formula	space group	case	functional	remark	result
Mo(CO)6 adsorbed on α-cristobalite SiO2(101) with 4.9 Si-CH3 per nm²	-	adsorbed without dissociation, 0.61/nm²	r²SCAN+rVV10	-	surface distortion energy 0.05 eV; E_def(adsorbate) 0.01 eV; interaction energy between the distorted adsorbate and distorted surface -0.44 eV; E_ads,nl (nonlocal dispersion part of the adsorption energy) -0.38 eV
Al3Zr	Pm-3m	V(Al) defect	PBEsol + dilute-defect thermodynamics with r²SCAN vibrations	the same calculation in r2SCAN missed its lab check on diffusion in compounds	log10 ceq (per lattice site) at 400 °C, stoichiometric composition -5.7; log₁₀ of the thermal-equilibrium defect concentration per lattice site at 400 °C for an 0.2 at.% Al excess -6.8; log₁₀ of the thermal-equilibrium defect concentration per lattice site at 400 °C for an 0.2 at.% Zr excess -4.8
gaseous BEt	-	name: ethylboron	binary-encounter-Bethe (BEB) theory on Hartree-Fock orbitals with an ωB97M-V threshold	not checked against measurements	total electron-impact ionization cross section at 10 eV 0.311 Å²; total electron-impact ionization cross section at 12 eV 0.752 Å²; total electron-impact ionization cross section at 15 eV 1.41 Å²; total electron-impact ionization cross section at 20 eV 3.08 Å²; total electron-impact ionization cross section at 30 eV 5.49 Å²; total electron-impact ionization cross section at 50 eV 7.39 Å²
interstitial H at the Al3Sc(111)/N-terminated TiN(111) coincidence interface	-	0.87 nm² of interface per solute atom, surface cell ratio 1:4, relative rotation 0°, residual TiN strain -3.4% / -3.4%	PBEsol	the same calculation in r2SCAN missed its lab check; an idealized interface, with no sites tried inside the TiN; the conductor would break within itself first	Rice-Wang embrittlement energy per solute atom, signed negative for embrittlers and positive for cohesion enhancers, solute ending up on the TiN fracture surface -1.51 eV
amorphous InGaZnO4 (cooled at 3 K/ps)	-	In atom (bonded to 5 O; 3.87 Å from the defect) at interstitial H (charge -1; as a hydroxyl; nearest metals Zn at 2.4 Å, Ga at 2.5 Å, In at 2.6 Å, In at 2.7 Å and Zn at 3.0 Å)	r2SCAN	such values missed their lab check, which had only other elements; a learned potential made the glass; it may ionize in a larger cell; metals trap two of the electrons, and in HSE06 such forms are almost never as stable as charge +1; includes a lasting rearrangement of the glass	C_Q (e²qQ/h) of ¹¹⁵In 312 MHz; quadrupolar asymmetry parameter ηQ 0.72
bare GaN(000-1)-2×2 surface with Ga adatoms	-	reaction GaCl3(g) → GaCl2* + Cl* (dissociative adsorption; GaCl2 goes to the N rest atom and Cl to the Ga adatom) at an adatom and the nearest rest atom (bare Ga and bare N), 1.05 nm² slab cell	transition-state theory on RPBE//r²SCAN+rVV10	r2SCAN+rVV10 missed its lab check on barriers	log10[k(700 °C)/s⁻¹], starting from the adsorbed state 12.0; log10[k(900 °C)/s⁻¹], starting from the adsorbed state 12.2; log10[k(1100 °C)/s⁻¹], starting from the adsorbed state 12.3
a free-standing (100) film of 8 cation layers cut from tetragonal (P42/nmc) Hf0.5Zr0.5O2	-	indexed on a 3.6 × 3.6 × 5.2 Å cell, Hf and Zr in alternate planes, with 4 H2O taken up on each face per 37 Å² cell	r²SCAN+rVV10	not checked against measurements	avg. bond length (cation layer no. 1 from the surface, top/bottom avg.) 2.111 Å; avg. bond length (cation layer no. 2 from the surface, top/bottom avg.) 2.158 Å; avg. bond length (cation layer no. 3 from the surface, top/bottom avg.) 2.151 Å; avg. bond length (cation layer no. 4 from the surface, top/bottom avg.) 2.149 Å
In-Ga-O in the amorphous phase (In:Ga at. ratio 1:1)	-	In atom (bonded to 5 O; 3.47 Å from the defect) at an O vacancy (charge 0; the missing O was bonded to 1 In and 3 Ga; nearest metals In at 1.5 Å, Ga at 1.6 Å, Ga at 2.7 Å, Ga at 2.7 Å and Ga at 3.1 Å)	HSE06 on r²SCAN geometries	such values missed their lab check, which had only other elements; a learned potential made the glass; includes a lasting rearrangement of the glass	C_Q (e²qQ/h) of ¹¹⁵In -386 MHz
polar orthorhombic (Pca21) ZrO2 with Ba on 3.12% of the cation sites and compensating vacancies on 1.56% of the O sites	-	single-domain (111) epitaxial film at -3% in-plane biaxial strain, single Zr31BaO63 SQS, 1 ∥ long axis, 3 ∥ polarization defined relative to the fluorite phase	r2SCAN	not checked against measurements	C44 85 GPa; C55 88 GPa; C66 119 GPa
Ni2Si	Pnma	(011) surface, outer planes as cut: Ni2/Ni2/Ni2/Ni2 at depths of 0.0/0.9/1.2/2.0 Å, axes: 5.0 × 3.7 × 7.0 Å	r²SCAN+rVV10//rev-vdW-DF2	not checked against measurements	γ_surf (at mid-range chemical potentials) 3.74 J m⁻²
Si4O5N2 glass	-	reaction Si-O + NH3 → Si-NH2 + H-O of one molecule with one Si-O bond, one bond selected for low TS and product energies, r = 1.67 Å, CN(attacked Si) = 3 O + 1 N, CN(leaving O) = 2 Si, angle at the leaving atom 91°	r²SCAN+rVV10	this method missed its lab check on reaction energies; a learned potential made the glass; other bonds change too	reaction energy ΔE referenced to the isolated molecule and the bare glass, negative if favorable -0.66 eV
Pca21-phase ZrO2 doped with 6.25% La and 3.12% Ge (cation-site basis) and containing 1.56% compensating O vacancies (O-site basis)	-	relaxed lattice parameters and positions (zero stress), one Zr29La2GeO63 SQS, no configurational averaging	r2SCAN	not checked against measurements	mean high-frequency relative permittivity 4.94
amorphous HfO2 surface with a starting OH density of 6.7 nm⁻², of which 3.3 nm⁻² has been replaced by fluorine	-	reaction OH(surface) + HF(g) → F(surface) + H2O(g), lateral cell area of 1.20 nm²	r²SCAN+rVV10	not checked against measurements; a rebuilt layer, which a real surface needn't reach; one patch of a glass that a learned potential made	ΔEr averaged over coverage from 0 to this value -0.55 eV; mean energy of reaction for raising the coverage from 1.7 per nm² to this value -0.47 eV
gas-phase dissociation isoprene → CH3C(CH2)CCH2 + H	-	parent molecule: 2-methyl-1,3-butadiene	ωB97M-V//ωB97X-D3(BJ)	not checked against measurements	bond dissociation energy (BDE) at 0 K 4.23 eV
pair of neutral S and W atoms in vacuum	-	lowest electronic state obtained, classical binary collision, repulsive part of the potential only, energy in the centre-of-mass frame	scalar-relativistic r²SCAN	not checked against measurements	σm at 100 eV 4.03 Å²; σm at 300 eV 2.51 Å²; σm at 1000 eV 1.33 Å²; σm at 3000 eV 0.683 Å²
the gas-phase reaction B(OH)3 → B(OH)2 + OH	-	-	ωB97M(2)//PBE0-D3(BJ)	not checked against measurements	BDE at 298 K 615.5 kJ mol⁻¹